According to r²SCAN on r²SCAN+rVV10 geometries, a surface Zr atom (bonded to 6 O, and to O of the adsorbate; 1.3 Å below the adsorbate-free surface's top heavy atom) beside intact adsorbed H2O on clean ($\bar{1}$11)-oriented monoclinic ZrO$_2$ surface (θ = 0.75 nm⁻²) (remark: at best metastable, as a reacted form is lower) has an initial-state Bader charge of Zr (no core hole) of 2.66 e and a final-state Bader charge of Zr, including the core-hole charge of 2.71 e.